Formula  Space group  Functional  Remark  Highest-frequency Γ mode without LO–TO splitting [cm^-1]
cubic K2YO6Br  Fm-3m, cubic  r2SCAN+D3(BJ)-ATM  without LO-TO splitting  747